Q: What does MS-B86bl give for a Bi_Te center (3-fold site) in Cr4VTe8 (P-3m1) (substitution level 1/16) (remark: doubtful)?
A: The net spin magnetization integrated over the cell is 27.9 Bohr magnetons.

Q: What does DFT-PBEsol give for a neutral Rb vacancy (4-fold site) in Rb4SeTe (R-3m) (24-atom cell)?
A: The net spin magnetization integrated over the cell is 1 Bohr magnetons and the largest atomic spin magnetic moment is 0.086 Bohr magnetons.

Q: What does DFT-PBEsol give for an Ag_Cu center in elpasolite Rb2NaCuF6 (substitution level 1/4)?
A: The net spin magnetization integrated over the cell is 4 Bohr magnetons and the largest atomic spin magnetic moment is 1.084 Bohr magnetons.

Q: What does DFT-PBEsol give for Bi substituting for Pt in half-Heusler TiPtGe (F-43m) (25% Bi)?
A: The net spin magnetization integrated over the cell is 3.092 Bohr magnetons and the largest atomic spin magnetic moment is 0.580 Bohr magnetons.

Q: What does DFT-r2SCAN give for a neutral v_Sr center in LiSrP (P4/nmm) (24-atom supercell) (remark: doubtful: the moment doesn't fit the electron count, so bands are partly filled on this k-mesh)?
A: The net spin magnetization integrated over the cell is 0.670 Bohr magnetons and the largest atomic spin magnetic moment is 0.162 Bohr magnetons.

Q: What does DFT-PBEsol give for Mg11MnB4N12 (I4/mmm) (intermediate pair configuration)?
A: The net spin magnetization integrated over the cell is 10 Bohr magnetons, the largest atomic spin magnetic moment is 3.737 Bohr magnetons and the pair association energy (negative favors association) is 0.240 eV.

Task: estimate the mBEEF result for a neutral Li interstitial in Cs3MnH5 (I4/mcm) (36-atom cell).
Answer: net spin magnetization integrated over the cell 19 Bohr magnetons and largest atomic spin magnetic moment 4.311 Bohr magnetons

Task: estimate the DD-RSH-CAM result for a neutral v_Sb center (site 2 of 6) in InGaAl2Sb4 (Amm2) (32-atom supercell).
Answer: net spin magnetization integrated over the cell 1 Bohr magnetons and largest atomic spin magnetic moment 0.062 Bohr magnetons

Q: What does DFT-PBEsol give for a Pb_Fe center in L12 FePd3 (Pm-3m) (substitution level 1/8) (remark: doubtful)?
A: The net spin magnetization integrated over the cell is 29.63 Bohr magnetons.

Q: What does DFT-r2SCAN give for a Ga_Co center in Ru2Ir9Co (P4/mmm) (substitution level 1/4) (remark: doubtful)?
A: The net spin magnetization integrated over the cell is 6.692 Bohr magnetons and the largest atomic spin magnetic moment is 1.993 Bohr magnetons.

Q: What does DFT (LDA) give for a Hf_Cu center in CuPN2 (I-42d) (substitution level 1/10) (remark: doubtful: the moment doesn't fit the electron count, so bands are partly filled on this k-mesh)?
A: The net spin magnetization integrated over the cell is 1.115 Bohr magnetons and the largest atomic spin magnetic moment is 0.442 Bohr magnetons.

Task: estimate the optB88-vdW result for Pb substituting for In (site 3 of 3) in In6AlPSb6 (P1) (1 in 12) (remark: doubtful).
Answer: net spin magnetization integrated over the cell 0.493 Bohr magnetons and largest atomic spin magnetic moment 0.033 Bohr magnetons

Task: estimate the DFT (LDA) result for As substituting for Se in InGa3Te3Se (P3m1) (1 in 4) (remark: doubtful).
Answer: net spin magnetization integrated over the cell 0.001 Bohr magnetons and largest atomic spin magnetic moment 0.000 Bohr magnetons

Task: estimate the DFT-r2SCAN result for a Ga_Sn center in a sheet of Sn2HfF8 (substitution level 1/8).
Answer: net spin magnetization integrated over the cell 1 Bohr magnetons and largest atomic spin magnetic moment 0.225 Bohr magnetons

Q: What does DFT-r2SCAN give for a Bi_Mg center (4-fold site) in RbMg4Sb3 (R-3m) (substitution level 1/16)?
A: The net spin magnetization integrated over the cell is 1 Bohr magnetons and the largest atomic spin magnetic moment is 0.246 Bohr magnetons.

Q: What does DFT-PBEsol give for Se substituting for F in a sheet of UO2F2 (1 in 14)?
A: The net spin magnetization integrated over the cell is 1 Bohr magnetons and the largest atomic spin magnetic moment is 0.571 Bohr magnetons.

Task: estimate the DFT-HSE06 result for a Sn_Ge center in Mn2FeGeN (I4/mcm) (substitution level 1/8).
Answer: net spin magnetization integrated over the cell 64 Bohr magnetons and largest atomic spin magnetic moment 2.909 Bohr magnetons

Task: estimate the TPSS result for a neutral v_Hf center (site 1 of 2) in Pb3Hf2SnO9 (P3m1) (30-atom supercell) (remark: doubtful: the moment doesn't fit the electron count, so bands are partly filled on this k-mesh).
Answer: net spin magnetization integrated over the cell 2.864 Bohr magnetons and largest atomic spin magnetic moment 0.820 Bohr magnetons

Q: What does PBEsol+U give for a Fe_Sn center in ilmenite CdSnO3 (R-3) (substitution level 1/8)?
A: The net spin magnetization integrated over the cell is 4 Bohr magnetons and the largest atomic spin magnetic moment is 3.885 Bohr magnetons.

Task: estimate the PBEsol+D3(BJ) result for a N_O center in H3OBr (R3m) (substitution level 1/9).
Answer: net spin magnetization integrated over the cell 0.999 Bohr magnetons

Q: What does LDA (VWN)+U give for a Cr_Zn center in 2H-ZnS (doped with 25% chromium)?
A: The net spin magnetization integrated over the cell is 4 Bohr magnetons and the largest atomic spin magnetic moment is 3.599 Bohr magnetons.

Task: estimate the DFT-r2SCAN result for a Cl_O center (site 3 of 4) in Cu3Nb2O8 (P-1) (doped with 6.25% chlorine) (remark: not the ground state).
Answer: net spin magnetization integrated over the cell 5 Bohr magnetons and largest atomic spin magnetic moment 0.665 Bohr magnetons

Q: What does DFT-r2SCAN give for a S_Cl center (4-fold site) in KCdCl3 (Imma) (substitution level 1/18)?
A: The net spin magnetization integrated over the cell is 1 Bohr magnetons and the largest atomic spin magnetic moment is 0.682 Bohr magnetons.

Task: estimate the DFT-PBEsol result for a neutral Sb vacancy in Cs2K2ZnSb2 (R-3m) (28-atom cell) (remark: doubtful: the moment doesn't fit the electron count, so bands are partly filled on this k-mesh).
Answer: net spin magnetization integrated over the cell 0.750 Bohr magnetons and largest atomic spin magnetic moment 0.042 Bohr magnetons